Simulation summary

formula & space group & system & method & remark & result & measured \\
\hline
CoNi₂ & C2/m & (100) slab, t_film = 12.0 Å & PBEsol & - & mean density of states in a window of roughly ±0.2 eV centred on E_F 1.366 states/eV per atom; DOS spin polarization near E_F -76.10 %; largest atomic spin magnetic moment 1.787 Bohr magnetons & - \\
ordered MoSe₀.₅S₁.₅ & - & 2D sheet & HSE06 & - & IP 6.11 eV & - \\
Na4SiGeSO5 & Cm & - & PBEsol+D3(BJ) & doubtful: it includes the strain energy of another functional's geometry & E_f -1.91 eV per atom & - \\
Al₄F₃N₃ & C2 & (100) slab, t_film = 12.3 Å & HSE06@PBE & - & calculated E_g (direct) 2.888 eV & - \\
theta-Al₂Cu & - & Pd atom occupying a Cu lattice site, substituted fraction x = 1/8 & PET-OMat-S (machine-learned potential) & - & substitution energy -1.10 eV & - \\
rocksalt CaSe & - & - & r²SCAN & - & B_0 52 GPa & bulk modulus = 52 GPa (298 K, isothermal) \\
BaO₆Ta₂ & Pbam & (100) slab, t_film = 9.1 Å & PBEsol & - & surface energy σ 0.82 J/m2 & - \\
ordered NbAs₀.₅P₀.₅ & Imm2 & (010) slab, t_film = 5.1 Å & PBEsol & - & mean density of states in a window of roughly ±0.2 eV centred on E_F 0.946 states/eV per atom & - \\
Mg₂Pb & P3̄m1 & (101̄0) slab, t_film = 11.7 Å & PBEsol & - & surface energy σ 0.62 J/m2 & - \\
GaIn₂P₃ & Imm2 & (010) slab, t_film = 6.1 Å & HSE06@PBE & - & IP 5.45 eV & - \\
Hf3Nb5N8 & Pmm2 & As substituting for N (site 2 of 4), 1 in 16 & r²SCAN & - & mean density of states in a window of roughly ±0.4 eV centred on E_F 0.302 states/eV per atom & - \\
TaMoN & P4/nmm & neutral Ta vacancy, 24-atom cell & PBE & - & mean density of states in a window of roughly ±0.4 eV centred on E_F 0.383 states/eV per atom & - \\
ordered MgCl₁.₅Br₀.₅ & P6̄m2 & (112̄0) slab, t_film = 6.5 Å & HSE03 & - & CBM depth below vacuum 3.32 eV & - \\
ordered Si₁.₅Ge₀.₅C & I4̄m2 & (100) slab, t_film = 6.5 Å & PBEsol & - & work function 4.52 eV & - \\
C₂Hf₃N₂Ti & P4mm & S atom occupying a N lattice site (next to 2 Hf and 4 Ti), substituted fraction x = 1/8 & PW91 & doubtful: it includes the strain energy of another functional's geometry & substitution energy 1.21 eV & - \\
Bi₂S₃Sb₂Te₃ & Cm & - & r²SCAN & - & effective mass of electrons 0.15 m0 & - \\
Mo₂Nb₂W & I4/mmm & (101) slab, t_film = 9.4 Å & PBE & - & mean nearest-neighbour (NN) spacing 2.655 angstrom; height difference between the highest and lowest nuclei in the film 8.416 angstrom; shortest interatomic distance 2.555 angstrom & - \\
IrSi₄Ti₃ & Pm & - & r²SCAN & - & mean density of states in a window of roughly ±0.4 eV centred on E_F 0.514 states/eV per atom & - \\
wurtzite CdTe & - & (101̄0) slab, t_film = 15.9 Å & r2SCAN+D4 & - & CBM depth below vacuum 3.98 eV & CdTe (F-43m): electron affinity = 4.28 eV (p-type) \\
CuPt-ordered In₀.₅Ga₀.₅Sb & - & (112̄0) slab, t_film = 8.9 Å & vdW-DF-cx & - & CBM depth below vacuum 3.79 eV & - \\
Fe & Fm3̄m & (111) slab, t_film = 15.7 Å & LDA & doubtful: it includes the strain energy of another functional's geometry & surface energy σ 3.33 J/m2 & Fe (Im-3m): mean surface energy = 2.1 J/m² (generally measured just below the melting point) \\
AgLiO₆Ta₂ & R3 & neutral Ag vacancy, 40 atoms per supercell & PBEsol & - & average outward movement of the atoms coordinating the defect site -0.015 angstrom; maximum host-atom displacement 0.142 angstrom & - \\
In4Se3S & Cm & sheet, 2 layers & LDA & - & effective mass of electrons 0.16 m0 & - \\
rhombohedral FeLaO₃ & - & - & BLYP & - & magnetic moment per atom 0.61 μB/atom & FeLaO3 (orthorhombic perovskite, Pnma): saturation moment per atom = 0.0088 μB (single crystal, in a saturating field, weak ferromagnetic moment of canted antiferromagnet, bulk) \\
TaSe2 & P63/mmc & sheet, 3 layers & PBE+D3(BJ) & - & mean density of states in a window of roughly ±0.2 eV centred on E_F 0.804 states/eV per atom & - \\
NbW2S5Se & Cm & - & PBE+D3(BJ) & - & mean atomic volume 18.0 Å3/atom & - \\
CMoTi & P3m1 & O atom occupying a C lattice site, 25% O doping & PBE & - & mean density of states in a window of roughly ±0.4 eV centred on E_F 0.501 states/eV per atom & - \\
Al₆As₇Ga₂P & Cm & - & r²SCAN & - & enthalpy of mixing ΔH_mix from the Cm end members Ga₈PAs₇ and Al₈PAs₇ 4.372 meV atom⁻¹ & - \\
Ga₂TiZn & P4/mmm & Mg atom occupying a Zn lattice site, substituted fraction x = 1/8 & LDA & - & mean density of states in a window of roughly ±0.4 eV centred on E_F 0.352 states/eV per atom & - \\
Nb₃Sb & P4₂/mmc & Ti atom occupying a Nb lattice site (site 2 of 2), biaxial ε_∥ = -1.6% on (001), 8.33% Ti & PBEsol & doubtful & mean density of states in a window of roughly ±0.4 eV centred on E_F 0.679 states/eV per atom & - \\
O₂Si & Cc & (010) slab, t_film = 4.4 Å & PBEsol & - & IP 8.31 eV & O2Si (amorphous): ionisation energy = 9.4 eV \\
NbS₂Se₂W & Pm & - & PBE+D3(BJ) & - & calculated VBM–CBM gap 0.00 eV & - \\